{"formula": "interstitial O at the Σ9 (221)[1-10] symmetric tilt grain boundary in fluorite CoSi2", "case": "areal solute density 0.79 atoms/nm²", "xc": "RPBE", "remark": "not checked against measurements", "segregation energy from the same sort of site in bulk CoSi2 (negative if bound) (most stable site) [eV]": -1.25}